DFT results

Formula, System, Theory, Remark, ¹¹⁵In Fermi contact hyperfine coupling [MHz], Smallest-magnitude eigenvalue of the In-115 hyperfine matrix [MHz], Second-strongest principal hyperfine coupling to the indium-115 nucleus [MHz], ¹¹⁵In HFCC (largest-magnitude principal component) [MHz]
amorphous InGaZnO4 (cooled at 3 K/ps), "In atom (neighbours O at 2.12, 2.13, 2.16, 2.18 and 2.23 Å; nearest metal Zn at 2.90 Å; 4.95 Å from the defect) at an O vacancy (charge +1; the missing O was bonded to 1 In, 1 Ga and 1 Zn; nearest metals Ga at 1.9 Å, In at 2.1 Å, Zn at 2.2 Å, Ga at 3.6 Å and Ga at 3.7 Å)", LAK on r²SCAN geometries, not checked against measurements; a learned potential made the glass; the isotropic part lacks core polarization; this form is never the stable one in HSE06, 103, 100, 100, 108